First-principles data

We ran HSE06 on H at an interstitial site (H_i) in orthorhombic Be2Te7Cl6 (space group Pnnm) (remark: further charges may be stable) and found that its transition level above valence band (+1/-1) is 0.99 eV and its transition level below conduction band (+1/-1) is 0.81 eV.